| Crystal | Case | Method | Remark | Smallest pseudocubic lattice constant [Å] | Second-longest pseudocubic lattice parameter [Å] | Longest edge of the pseudocubic cell [Å] |
|---|---|---|---|---|---|---|
| ZrO2:Al (12.5 cat%) in the monoclinic P21/c phase with compensating V_O on 3.12% of sites | lattice-matched to the polar phase's (111) plane under +2% biaxial strain, own minimum-energy orientation, cation disorder from a single Zr28Al4O62 SQS | DFT (PBEsol) | not checked against measurements | 4.917 | 5.121 | 5.322 |
| polar Pca2₁ phase of ZrO2 with 6.25 cat.% Ga and compensating vacancies on 1.56% of O sites | lattice-matched to the polar phase's (111) plane under +1% biaxial strain, own minimum-energy orientation, cation disorder from a single Zr30Ga2O63 SQS | DFT-LDA | not checked against measurements | 5.020 | 5.035 | 5.223 |
| antipolar orthorhombic (Pbca) HfO2 with Y on 6.25% of the cation sites and compensating vacancies on 1.56% of the O sites | clamped to the polar phase's (111) plane at +2% biaxial strain, in its own lowest orientation, one quasi-random Hf30Y2O63 cell | DFT (PBEsol) | not checked against measurements | 5.086 | 5.104 | 5.261 |
| Y-V co-doped Pbcn HfO2 (6.25 cat.% Y, 6.25 cat.% V) | fully relaxed, single Hf28Y2V2O64 SQS | DFT-LDA | not checked against measurements | 4.905 | 5.111 | 5.592 |
| polar Pca2₁ phase of Hf0.5Zr0.5O2 with 12.5 cat.% Al and compensating vacancies on 3.12% of O sites | lattice-matched to the polar phase's (001) plane under -2% biaxial strain, own minimum-energy orientation, cation disorder from a single Hf14Zr14Al4O62 SQS | r2SCAN+rVV10 | not checked against measurements | 4.897 | 5.124 | 5.226 |
| polar Pca2₁ phase of HfO2 with 6.25 cat.% Gd and compensating vacancies on 1.56% of O sites | lattice-matched to the polar phase's (111) plane under -3% biaxial strain, own minimum-energy orientation, cation disorder from a single Hf30Gd2O63 SQS | DFT (PBEsol) | not checked against measurements | 5.010 | 5.047 | 5.179 |
| monoclinic HfO2 (P21/c) alloyed with Ba and Nb at 6.25% and 12.5% of the metal sites, respectively | fully relaxed, single Hf26Nb4Ba2O64 SQS | DFT (PBEsol) | not checked against measurements | 5.152 | 5.195 | 5.297 |
| monoclinic HfO2 (P21/c) alloyed with Sr and Ta at 3.12% and 6.25% of the metal sites, respectively | fully relaxed, single Hf29Ta2SrO64 SQS | r2SCAN+rVV10 | not checked against measurements | 5.097 | 5.194 | 5.259 |